DFT results

compound  method  remark  ΔG of adsorption at 200 °C and a pressure of 10 Pa, harmonic adsorbate model [eV]  ΔG of adsorption at 300 °C and a pressure of 10 Pa, harmonic adsorbate model [eV]  ΔG of adsorption at 400 °C and a pressure of 10 Pa, harmonic adsorbate model [eV]
AlF adsorbed on the Al-terminated NiAl(100) surface  optB88-vdW//rev-vdW-DF2  the same calculation in rev-vdW-DF2 missed its lab check on binding energies  -1.25  -1.02  -0.79